baddeleyite-type HfO2, copper at an interstitial site adjacent to lutetium on the hafnium site, charge +1, spin 1/2, about C1 symmetry, nucleus: Hf with 7 O at 2.05 to 2.24 Å and 1 Cu at 2.55 Å, 2.55 Å from the atom with the most spin
functional: DD-PBE0 on HSE06 geometries
remark: hardly checked against measurements for such a metal; the isotropic part lacks core polarization
isotropic component of the ¹⁷⁷Hf hyperfine tensor: -5.68 MHz
axial part (A∥ − A_iso)/2 of the ¹⁷⁷Hf hyperfine tensor: -0.30 MHz